Calculated properties

When an indium-on-gold substitution (In_Au) (next to 10 Au and 2 Ni) in NiAu7 (No. 225) (site fraction 1/28) is calculated with DFT-HSE06, the substitutional energy is -0.84 eV. When Cu2SnS3 (dicopper tin trisulfide) (No. 44) is calculated with DFT-r2SCAN, the density of states within about 0.2 eV of the Fermi energy is 0.042 states/eV per atom. When ZrFeNiPd3 (No. 160) is calculated with DFT-PBEsol, the formation energy per atom is -0.21 eV per atom. We ran DFT-HSE06 on ordered In0.25Ga0.75As (No. 38) and found that its mixing enthalpy with respect to P42/mnm InAs and P42/mnm GaAs is 18.68 meV/atom. When Na2Ta2SeS3 (No. 156) is calculated with DFT-HSE06, the calculated min. direct gap is 1.690 eV and the hole eff. mass (directional harmonic avg.) is 0.562 m₀. When La2W3O12 (lanthanum(III) tungstate) (No. 15) is calculated with DD-r2SCANH, the calculated maximum bandgap in the neighbourhood of the Fermi energy is 6.614 eV and the calculated HOMO-LUMO gap is 6.614 eV. When a nitrogen-on-oxygen substitution (N_O) (site 1 of 3) in γ-trititanium pentoxide (No. 15) (site fraction 1/20) is calculated with GFN1-xTB (tight binding), the density of states within about 0.4 eV of the Fermi energy is 1.308 states/eV per atom. When TiNb2Pt (P42/mmc) is calculated with AM05, the density of states within about 0.4 eV of the Fermi energy is 0.905 states/eV per atom. When a neutral antimony monovacancy (V_Sb) in ordered GaAs0.5Sb0.5 (No. 4) (32-site supercell, all Δμ = 0 relative to the elemental phases) is calculated with DFT-PBEsol, the E_form is 0.68 eV. When a neutral platinum monovacancy (V_Pt) (next to 4 Se and 2 Te) in ordered PtSe1.5Te0.5 (No. 1) (36-atom simulation cell) is calculated with HISS, the density of states within about 0.4 eV of the Fermi energy is 0.145 states/eV per atom. We ran rev-vdW-DF2 on the (100) surface of NbPtPd4 (Cmmm) (7.8 Å film) (remark: doubtful: it includes the strain energy of another functional's geometry) and found that its E_surf is 2.20 J/m^2. We ran DFT-r2SCAN on a (010) slab of TiVO4 (No. 11) (11.0 Å thick layer) and found that its max. atomic spin moment ms is 1.220 Bohr magnetons. When MgZn3Mo4O16 (C2) is calculated with PET-OMAD-S (machine-learned potential), the bulk modulus is 142 GPa. When a neutral nickel monovacancy (V_Ni) in Y2RuNi (No. 225) (32-site supercell, all Δμ = 0 relative to the elemental phases) is calculated with DFT-HSE06 (remark: doubtful: it includes the strain energy of another functional's geometry), the E_form is 0.83 eV. We ran DFT-HSE06 on a neutral barium monovacancy (V_Ba) in ordered Ba0.8Ca0.2F2 (No. 87) (30-atom simulation cell) and found that its calculated maximum bandgap in the neighbourhood of the Fermi energy is 5.104 eV, its calculated HOMO-LUMO gap is 2.970 eV, its net μ_spin per cell is 2 Bohr magnetons and its max. atomic spin moment ms is 0.513 Bohr magnetons. We ran DFT-HSE06 on a palladium-on-titanium substitution (Pd_Ti) (5-fold site) in titania(B) (No. 12) (site fraction 1/12) and found that its a-axis lattice constant is 12.16 angstrom, its b lattice parameter is 3.748 angstrom, its cell parameter along the c axis is 6.537 angstrom and its relative variation of the volume per atom is 0.644 %. When a (010) slab of CsSnF2Br (No. 8) (7.1 Å thick layer) is calculated with DFT-PBEsol, the average nearest-neighbor distance is 2.335 angstrom, the distance between the top and bottom atomic planes of the slab is 6.008 angstrom and the minimum atomic pair distance r_min is 2.010 angstrom. We ran DFT-PBEsol on a neutral tantalum-on-molybdenum antisite (Ta_Mo) (site 2 of 2) in TaWMo2N4 (No. 5) (24-atom simulation cell) and found that its density of states within about 0.4 eV of the Fermi energy is 0.467 states/eV per atom. When a sheet of MoVTe4 (No. 8) (2 ML) is calculated with vdW-DF2, the calculated energy band gap is 0.00 eV. When a (10-10) slab of Hf6GaP2 (No. 189) (6.2 Å thick layer) is calculated with optB88-vdW, the work function φ is 3.99 eV. We ran BLYP on SnGe6Se5Te2 (Imm2) (remark: doubtful: it includes the strain energy of another functional's geometry) and found that its formation energy per atom is -0.17 eV per atom. When a (010) film of WPt2 (approximately 8 Å thick, with Au on the outermost Pt sites) is calculated with DFT-PBEsol, the average nearest-neighbor distance is 2.712 angstrom, the distance between the outermost atomic planes is 6.083 angstrom and the first-neighbor distance from a substitutional site to the film's host atoms is 2.723 angstrom. When an antimony-on-selenium substitution (Sb_Se) in α-copper indium diselenide (site fraction 1/16) is calculated with AM05 (remark: doubtful: it includes the strain energy of another functional's geometry), the substitutional energy is 1.40 eV. We ran DFT-PBEsol on a (100) slab of ScRhPtIn (No. 119) (8.5 Å thick layer) and found that its E_surf is 1.64 J/m^2. When the (11-20) surface of NbCu2 (P6/mmm) (10.6 Å film) is calculated with r2SCAN+SOC, the work function φ is 4.78 eV. When the (11-20) surface of Y2ScN3 (P-3m1) (5.0 Å film) is calculated with HSEsol, the calculated min. direct gap is 0.769 eV. We ran DFT-HSE06 on a silicon-on-germanium substitution (Si_Ge) in Zr4Ru7Ge6 (No. 229) (site fraction 1/12) and found that its density of states within about 0.4 eV of the Fermi energy is 0.208 states/eV per atom. When Na substituting for Sr (8-fold site) in SrHfO3 (Cmcm) (1 in 8) is calculated with DFT-HSE06, the calculated HOMO-LUMO gap is 0.000 eV. When a neutral Sc vacancy (next to 4 Pt and 4 Ru) in Sc3Ru2Pt (P-3m1) (36-atom cell) is calculated with r2SCAN-L, the density of states within about 0.4 eV of the Fermi energy is 0.511 states/eV per atom. When RuNi2Cu (P4/mmm) is calculated with DFT (LDA), the average volume per atom is 11.1 A^3/atom. We ran HSEsol on SnPt2S2Se4 (No. 8) and found that its calculated maximum bandgap in the neighbourhood of the Fermi energy is 1.039 eV and its calculated HOMO-LUMO gap is 1.039 eV. When a (110) slab of MgY2Ag (No. 123) (13.0 Å thick layer) is calculated with r2SCAN+SOC (remark: doubtful: it includes the strain energy of another functional's geometry), the E_surf is 1.08 J/m^2.